Simulation summary

Q: What does HSE give for Gd₂Co₂B₃C in P1 (at 3 GPa)?
A: The theoretical band gap is 0.00 eV.

Q: What does GGA-PBEsol give for W₃Cr₃C₂N₄ in P3m1?
A: The theoretical band gap is 0.00 eV.

Q: What does HSE give for CdZnSeTe in R3m?
A: The theoretical band gap is 0.81 eV.

Task: estimate the HSE result for CsRb2CdF5 in Immm.
Answer: theoretical band gap 6.23 eV